Relaxed structures from a DFT study of Ni on Ga's site at the P core of the 30° Shockley partial in GaP (F-43m)

They can include metastable forms and reference structures, such as a clean host or a free molecule. Learned potentials proposed many of the starting structures, and made any amorphous part.

The defect in the dipole's cell (Ga287NiP288, charge +1, net moment 2 μB), relaxed in r2SCAN:
576
Lattice="20.6184 -18.908 0.9328 19.5518 18.908 -0.8187 0 0 15.4207" pbc="T T T"
P 12.014 9.025 -0.353
Ga 27.617 9.831 -0.271
P 16.521 5.88 -0.183
Ga 25.434 6.676 -0.194
P 18.735 9.026 -0.16
P 25.408 9.031 -0.197
Ga 14.257 9.808 -0.231
Ga 20.963 9.812 -0.151
P 14.286 12.178 -0.206
P 21.065 2.74 -0.068
Ga 23.279 3.53 -0.091
P 23.219 5.888 -0.143
Ga 18.754 6.665 -0.148
P 20.971 12.173 -0.117
Ga 16.529 12.962 -0.13
Ga 23.192 12.962 -0.141
P 23.22 15.321 -0.067
Ga 21.176 0.384 0.046
P 16.594 15.326 -0.048
Ga 18.838 16.13 -0.019
Ga 25.832 -2.754 0.233
Ga 12.484 -2.822 0.301
P 30.425 -3.459 0.39
Ga 10.307 -6.054 0.457
Ga 30.409 -5.854 0.48
P 10.336 -3.741 0.475
P 8.066 -6.737 0.58
Ga 5.873 -2.783 0.703
Ga 32.695 -2.739 0.81
P 5.938 -0.409 0.83
Ga 3.779 0.422 0.923
P 39.645 -0.409 1.059
Ga 37.445 0.399 1.112
P 32.911 -0.378 1.193
P 4.062 2.771 1.153
Ga 6.331 3.539 1.221
P 6.386 5.899 1.314
Ga 33.194 3.625 1.429
P 33.205 5.967 1.474
Ga 8.65 6.625 1.48
P 10.98 2.665 1.609
P 30.973 2.913 1.622
P 13.157 5.876 1.647
Ga 28.754 6.733 1.614
P 28.741 9.077 1.637
Ga 10.895 9.839 1.551
P 9.204 -0.61 1.692
Ga 13.201 3.511 1.717
P 26.556 5.906 1.727
Ga 15.394 6.666 1.731
P 15.384 9.03 1.711
Ga 24.295 9.81 1.74
P 17.706 2.74 1.828
P 24.4 2.745 1.841
Ga 19.933 3.524 1.844
Ga 26.601 3.548 1.776
P 19.876 5.882 1.788
Ga 22.099 6.668 1.783
P 22.075 9.026 1.773
Ga 17.619 9.814 1.766
P 17.638 12.177 1.799
P 24.292 12.166 1.77
Ga 19.87 12.966 1.821
P 28.921 -0.397 1.944
Ga 24.533 0.388 1.943
P 19.923 15.329 1.901
Ga 22.151 16.13 1.888
P 15.586 -0.408 1.989
P 22.322 -0.406 1.974
Ga 11.31 0.34 1.992
Ga 17.816 0.386 1.964
Ga 30.978 0.636 2.026
P 18.016 -16.14 2.116
Ga 20.242 -15.342 2.086
P 20.234 -3.544 2.107
Ga 15.768 -2.76 2.13
Ga 22.457 -2.763 2.11
P 20.298 -12.982 2.163
Ga 15.872 -12.172 2.22
Ga 22.531 -12.198 2.173
P 15.869 -9.818 2.248
P 22.552 -9.835 2.202
Ga 24.788 -9.056 2.244
Ga 18.091 -9.04 2.204
P 18.068 -6.683 2.189
P 24.781 -6.691 2.22
Ga 20.292 -5.902 2.172
P 13.569 -3.566 2.242
P 26.981 -3.54 2.203
Ga 13.608 -5.923 2.271
Ga 27.019 -5.908 2.289
Ga 9.19 -2.899 2.339
Ga 29.22 -2.741 2.257
P 29.285 -9.892 2.381
Ga 11.415 -9.069 2.374
P 11.399 -6.72 2.405
P 31.534 -6.683 2.44
Ga 6.954 -5.963 2.523
Ga 33.787 -5.93 2.644
P 6.972 -3.614 2.579
P 33.841 -3.561 2.724
Ga 7.214 0.39 2.664
Ga 36.107 -2.785 2.819
P 2.746 -0.409 2.86
Ga 0.545 0.402 2.913
P 36.331 -0.42 3.021
Ga 34.155 0.395 3.097
P 7.496 2.711 3.137
P 34.259 2.771 3.318
P 9.777 5.819 3.45
Ga 32.098 6.73 3.424
Ga 9.783 3.428 3.464
Ga 29.859 3.701 3.549
P 29.859 6.02 3.542
P 12.016 9.032 3.507
Ga 12.014 6.651 3.552
Ga 14.258 9.818 3.627
Ga 27.629 9.835 3.583
P 14.345 2.736 3.69
P 27.711 2.769 3.705
Ga 16.58 3.525 3.741
P 16.524 5.885 3.675
P 23.223 5.889 3.709
Ga 18.756 6.668 3.71
Ga 25.438 6.684 3.66
P 18.739 9.029 3.696
P 25.414 9.04 3.657
Ga 20.967 9.816 3.705
P 14.28 12.189 3.654
P 20.98 12.178 3.738
Ga 16.523 12.965 3.729
Ga 23.204 12.968 3.715
P 21.065 2.742 3.781
Ga 23.278 3.531 3.761
P 16.578 15.329 3.816
P 23.258 15.333 3.787
Ga 18.819 16.128 3.84
P 18.978 -0.403 3.89
P 25.609 -0.41 3.909
Ga 14.471 0.386 3.924
Ga 21.191 0.385 3.881
Ga 27.788 0.401 3.852
P 21.336 -16.139 4.008
Ga 23.575 -15.343 4.021
Ga 19.109 -2.758 4.023
Ga 16.922 -15.337 4.061
P 16.964 -12.975 4.134
P 23.643 -12.983 4.103
Ga 19.189 -12.191 4.099
P 19.2 -9.83 4.129
Ga 21.429 -9.048 4.126
P 21.412 -6.688 4.109
Ga 16.951 -5.904 4.117
Ga 23.644 -5.911 4.133
P 23.589 -3.551 4.061
P 16.896 -3.547 4.055
Ga 25.819 -2.765 4.096
P 12.24 -0.424 4.053
Ga 25.887 -12.205 4.166
P 25.916 -9.839 4.184
Ga 14.758 -9.046 4.189
P 14.735 -6.693 4.185
P 28.172 -6.685 4.24
P 30.437 -3.47 4.25
Ga 12.442 -2.772 4.159
P 12.544 -9.838 4.271
Ga 28.164 -9.068 4.284
Ga 10.261 -5.902 4.329
Ga 30.413 -5.864 4.335
P 8.061 -6.721 4.436
P 10.225 -3.516 4.352
Ga 5.937 -2.792 4.551
Ga 32.719 -2.763 4.65
P 6.183 -0.425 4.655
Ga 3.941 0.396 4.759
P 39.582 -0.409 4.927
Ga 30.967 0.635 4.935
P 33.02 -0.413 5.01
Ga 37.383 0.402 4.991
P 4.09 2.759 5.001
Ga 6.348 3.531 5.06
P 6.395 5.896 5.16
Ga 33.199 3.623 5.27
P 33.205 5.966 5.334
Ga 8.646 6.652 5.338
P 30.984 2.899 5.428
Ga 10.897 9.848 5.409
P 10.944 2.668 5.497
P 13.15 5.871 5.51
Ga 28.748 6.741 5.494
P 28.741 9.082 5.499
Ga 13.193 3.502 5.587
Ga 26.588 3.554 5.626
P 19.884 5.887 5.644
P 26.55 5.91 5.583
Ga 15.392 6.664 5.588
Ga 22.106 6.67 5.637
P 15.383 9.03 5.565
P 22.078 9.027 5.629
Ga 17.62 9.813 5.62
Ga 24.297 9.809 5.596
P 24.29 12.164 5.631
P 17.727 2.746 5.685
P 24.39 2.746 5.697
Ga 19.947 3.53 5.7
P 17.64 12.176 5.651
Ga 19.871 12.966 5.672
P 19.926 15.329 5.747
Ga 22.154 16.134 5.729
P 15.674 -0.406 5.82
P 22.292 -0.408 5.836
P 29.02 -0.367 5.759
Ga 17.875 0.391 5.806
Ga 24.494 0.387 5.819
Ga 20.23 -15.341 5.945
P 18.001 -16.139 5.976
P 20.294 -12.98 6.019
Ga 22.526 -12.192 6.029
P 18.063 -6.682 6.05
Ga 20.287 -5.903 6.03
P 20.227 -3.544 5.966
Ga 15.78 -2.762 5.975
Ga 22.449 -2.764 5.968
Ga 15.871 -12.17 6.078
P 15.866 -9.814 6.113
P 22.551 -9.83 6.056
Ga 24.789 -9.052 6.101
Ga 18.089 -9.04 6.062
P 24.785 -6.686 6.075
Ga 13.616 -5.92 6.116
Ga 27.025 -5.903 6.143
P 13.577 -3.564 6.065
P 26.992 -3.531 6.056
Ga 29.233 -2.717 6.105
Ga 11.183 0.367 6.061
P 29.283 -9.875 6.239
Ga 11.417 -9.074 6.201
P 11.408 -6.728 6.203
P 31.533 -6.677 6.301
Ga 6.952 -5.97 6.388
Ga 9.162 -2.882 6.398
Ga 33.782 -5.914 6.508
P 6.955 -3.623 6.47
P 33.825 -3.543 6.601
Ga 36.089 -2.77 6.684
P 2.764 -0.402 6.657
Ga 0.561 0.403 6.724
Ga 7.091 0.408 6.701
P 36.247 -0.4 6.903
Ga 34.038 0.435 7.027
P 7.462 2.738 7.01
P 9.167 -0.59 7.085
P 34.232 2.793 7.187
Ga 9.758 3.463 7.337
P 9.767 5.845 7.308
Ga 32.089 6.737 7.284
Ga 29.873 3.607 7.405
P 29.871 5.96 7.39
Ga 12.011 6.662 7.409
P 12.017 9.04 7.362
Ga 27.62 9.833 7.441
P 14.376 2.742 7.544
P 16.534 5.896 7.53
Ga 25.435 6.678 7.521
P 25.411 9.033 7.515
Ga 14.26 9.821 7.48
P 14.286 12.19 7.505
P 21.068 2.742 7.642
P 27.698 2.776 7.551
Ga 16.599 3.54 7.593
Ga 23.281 3.532 7.623
P 23.221 5.889 7.568
Ga 18.765 6.674 7.565
P 18.741 9.033 7.552
Ga 20.967 9.815 7.561
P 20.971 12.175 7.594
Ga 16.53 12.969 7.579
Ga 23.192 12.96 7.571
P 23.216 15.319 7.644
P 25.65 -0.4 7.737
Ga 27.85 0.427 7.661
P 16.592 15.332 7.661
Ga 18.836 16.133 7.691
P 18.97 -0.399 7.767
Ga 14.631 0.399 7.753
Ga 21.181 0.385 7.754
P 21.341 -16.139 7.854
Ga 16.907 -15.339 7.922
Ga 23.581 -15.344 7.864
P 16.885 -3.541 7.917
P 23.593 -3.546 7.913
Ga 19.102 -2.756 7.883
Ga 25.823 -2.756 7.946
P 12.477 -0.432 7.878
P 16.961 -12.977 7.99
P 23.644 -12.984 7.951
Ga 19.187 -12.192 7.956
Ga 25.89 -12.212 8.015
P 19.202 -9.831 7.984
P 25.917 -9.843 8.039
Ga 21.431 -9.048 7.982
P 21.415 -6.688 7.963
Ga 16.942 -5.899 7.977
Ga 23.646 -5.908 7.987
Ga 12.497 -2.795 8.01
P 12.525 -9.816 8.131
Ga 28.161 -9.063 8.144
Ga 14.745 -9.033 8.051
P 14.718 -6.672 8.052
P 28.169 -6.681 8.099
P 30.427 -3.461 8.109
Ga 10.317 -6.05 8.173
Ga 30.408 -5.853 8.193
P 10.351 -3.737 8.189
P 8.072 -6.735 8.29
Ga 5.869 -2.788 8.41
Ga 32.696 -2.708 8.529
P 5.915 -0.413 8.549
Ga 3.766 0.423 8.643
P 39.634 -0.406 8.765
Ga 37.428 0.399 8.817
P 32.861 -0.356 8.92
P 4.059 2.772 8.863
Ga 6.329 3.541 8.928
P 6.384 5.903 9.026
Ga 33.163 3.613 9.151
P 33.201 5.959 9.189
Ga 8.641 6.649 9.205
P 10.985 2.705 9.321
P 30.953 2.888 9.323
Ga 28.755 6.739 9.33
P 28.745 9.084 9.349
Ga 10.895 9.848 9.266
P 9.235 -0.588 9.352
Ga 13.214 3.531 9.429
P 13.163 5.892 9.36
P 26.558 5.907 9.44
Ga 15.4 6.677 9.441
P 15.387 9.04 9.421
P 17.726 2.749 9.545
Ga 26.606 3.546 9.5
P 19.885 5.89 9.502
Ga 22.107 6.673 9.496
P 22.081 9.032 9.485
Ga 17.623 9.82 9.476
Ga 24.301 9.816 9.452
P 17.639 12.183 9.51
P 24.299 12.173 9.481
Ga 19.871 12.97 9.531
P 28.886 -0.396 9.611
P 24.403 2.746 9.554
Ga 19.948 3.532 9.559
P 19.923 15.332 9.612
Ga 22.153 16.132 9.599
P 15.665 -0.397 9.727
P 22.32 -0.405 9.686
Ga 17.871 0.396 9.696
Ga 24.528 0.388 9.659
P 18.008 -16.142 9.825
Ga 20.235 -15.344 9.796
P 20.234 -3.544 9.818
Ga 15.78 -2.752 9.847
Ga 22.456 -2.762 9.822
Ga 11.332 0.398 9.756
P 20.296 -12.983 9.873
Ga 15.866 -12.175 9.932
Ga 22.529 -12.199 9.884
P 22.55 -9.836 9.912
Ga 18.091 -9.042 9.914
P 18.068 -6.685 9.899
P 24.777 -6.693 9.93
Ga 20.292 -5.903 9.883
P 26.972 -3.543 9.912
Ga 30.939 0.628 9.945
P 15.868 -9.82 9.959
Ga 24.786 -9.057 9.955
Ga 13.606 -5.888 9.996
Ga 27.014 -5.908 10
P 13.564 -3.516 9.972
Ga 9.197 -2.873 10.038
Ga 29.202 -2.72 9.957
P 29.281 -9.875 10.1
Ga 11.419 -9.06 10.09
P 11.405 -6.709 10.124
P 31.535 -6.676 10.154
Ga 6.961 -5.954 10.231
P 6.983 -3.603 10.285
Ga 33.786 -5.919 10.356
P 33.841 -3.553 10.436
Ga 7.226 0.394 10.355
Ga 36.107 -2.78 10.53
P 2.741 -0.407 10.577
Ga 0.539 0.403 10.625
P 36.336 -0.419 10.73
Ga 34.148 0.368 10.817
P 7.501 2.713 10.837
P 34.249 2.757 11.029
Ga 32.097 6.731 11.136
Ga 9.791 3.42 11.196
P 9.775 5.818 11.163
P 12.015 9.032 11.219
Ga 29.883 3.7 11.263
P 29.859 6.022 11.254
Ga 12.007 6.648 11.265
Ga 14.256 9.817 11.338
Ga 27.635 9.847 11.296
P 14.356 2.746 11.395
P 27.727 2.758 11.415
P 16.528 5.89 11.385
P 23.23 5.893 11.422
Ga 18.76 6.674 11.421
Ga 25.445 6.689 11.373
P 18.741 9.034 11.406
P 25.42 9.047 11.369
Ga 20.97 9.821 11.416
P 14.28 12.187 11.363
P 20.984 12.183 11.448
Ga 16.522 12.965 11.44
Ga 23.21 12.975 11.425
P 21.075 2.744 11.497
Ga 16.589 3.534 11.452
Ga 23.287 3.533 11.477
P 16.579 15.329 11.526
P 23.268 15.339 11.497
P 19.006 -0.401 11.621
P 25.608 -0.409 11.623
Ga 14.488 0.398 11.614
Ga 21.213 0.388 11.608
Ga 27.799 0.376 11.554
Ga 18.819 16.128 11.551
P 21.333 -16.138 11.717
Ga 23.573 -15.342 11.73
Ga 19.116 -2.758 11.737
Ga 16.906 -15.343 11.771
P 16.963 -12.98 11.842
P 23.641 -12.982 11.814
Ga 19.187 -12.193 11.809
P 19.2 -9.832 11.839
Ga 21.429 -9.049 11.836
P 21.412 -6.689 11.819
Ga 16.957 -5.903 11.829
Ga 23.643 -5.911 11.843
P 23.588 -3.552 11.772
P 16.904 -3.547 11.769
Ga 25.816 -2.761 11.806
Ga 25.885 -12.203 11.877
P 25.916 -9.836 11.896
Ga 14.76 -9.043 11.898
P 14.739 -6.688 11.893
Ga 12.435 -2.684 11.903
P 12.234 -0.292 11.867
P 12.547 -9.836 11.983
Ga 28.162 -9.058 12.001
P 28.173 -6.676 11.952
Ga 10.267 -5.873 12.04
Ga 30.413 -5.845 12.043
P 30.441 -3.451 11.952
P 8.07 -6.703 12.147
P 10.232 -3.474 12.061
Ga 5.949 -2.78 12.261
Ga 32.732 -2.741 12.368
P 6.214 -0.417 12.365
Ga 31.01 0.624 12.439
Ga 3.957 0.397 12.47
P 39.585 -0.41 12.639
Ga 37.389 0.401 12.7
P 4.091 2.76 12.708
P 33.061 -0.415 12.763
Ga 6.349 3.528 12.761
P 6.396 5.895 12.869
Ga 33.189 3.619 12.978
P 33.21 5.964 13.042
P 30.995 2.87 13.137
Ga 8.65 6.644 13.052
Ga 10.894 9.848 13.119
P 10.903 2.474 13.162
P 13.125 5.824 13.215
Ga 28.753 6.741 13.204
P 28.743 9.084 13.212
Ga 13.133 3.431 13.28
Ga 26.605 3.547 13.328
P 26.556 5.907 13.295
Ga 15.372 6.637 13.295
Ga 22.108 6.674 13.347
P 15.373 9.01 13.274
P 22.083 9.034 13.339
Ga 17.612 9.803 13.33
Ga 24.304 9.821 13.306
P 24.304 12.181 13.341
P 17.725 2.745 13.396
P 24.401 2.746 13.412
Ga 19.947 3.531 13.411
P 19.885 5.889 13.354
P 17.637 12.169 13.361
Ga 19.869 12.963 13.382
Ga 22.157 16.134 13.438
P 15.667 -0.408 13.523
P 29.073 -0.344 13.455
Ga 17.871 0.391 13.52
Ga 24.515 0.388 13.54
P 19.928 15.327 13.456
P 22.31 -0.406 13.562
P 18.001 -16.139 13.683
Ga 20.229 -15.341 13.654
P 20.294 -12.98 13.729
Ga 22.526 -12.191 13.74
Ga 20.291 -5.903 13.742
P 20.233 -3.545 13.68
Ga 15.779 -2.762 13.683
Ga 22.455 -2.763 13.681
Ni 11.097 0.263 13.734
Ga 15.873 -12.172 13.785
P 15.87 -9.817 13.817
P 22.551 -9.83 13.767
Ga 24.789 -9.05 13.812
Ga 18.092 -9.04 13.772
P 18.067 -6.683 13.76
P 24.786 -6.685 13.785
Ga 13.616 -5.918 13.819
P 13.574 -3.559 13.771
P 26.997 -3.526 13.763
Ga 29.232 -2.687 13.799
Ga 11.418 -9.069 13.909
P 11.407 -6.721 13.91
Ga 27.026 -5.895 13.853
P 29.283 -9.879 13.951
P 31.532 -6.675 14.008
Ga 6.969 -5.94 14.099
Ga 9.199 -2.803 14.107
Ga 33.783 -5.922 14.219
P 6.985 -3.581 14.184
P 33.833 -3.554 14.309
Ga 36.095 -2.772 14.396
P 2.771 -0.403 14.364
Ga 0.566 0.404 14.434
Ga 7.14 0.415 14.412
P 36.282 -0.405 14.625
Ga 34.086 0.432 14.714
P 7.456 2.743 14.718
P 9.287 -0.484 14.85
P 34.245 2.792 14.891
Ga 9.775 3.379 15.009
P 9.776 5.792 15.001
Ga 32.092 6.738 14.985
Ga 29.891 3.6 15.084
P 29.878 5.955 15.102
Ga 12.004 6.641 15.113
P 14.341 2.718 15.24
Ga 27.898 0.429 15.35
P 27.714 2.777 15.264
Ga 16.571 3.521 15.296
Ga 14.522 0.367 15.406
P 12.336 -0.482 15.452
P 18.96 -0.402 15.48
P 25.687 -0.397 15.46
P 21.343 -16.139 15.563
Ga 16.915 -15.337 15.631
Ga 23.584 -15.344 15.573
P 16.884 -3.543 15.626
P 23.601 -3.544 15.626
Ga 19.1 -2.758 15.593
P 16.965 -12.976 15.699
P 23.645 -12.984 15.661
Ga 19.19 -12.191 15.666
Ga 25.891 -12.215 15.724
P 19.204 -9.83 15.695
P 25.918 -9.844 15.749
Ga 21.433 -9.047 15.693
P 14.723 -6.684 15.75
P 21.418 -6.686 15.675
Ga 16.943 -5.901 15.686
Ga 23.65 -5.906 15.697
P 12.527 -9.816 15.837
Ga 14.749 -9.041 15.753
P 28.17 -6.682 15.808
Ga 28.162 -9.065 15.853
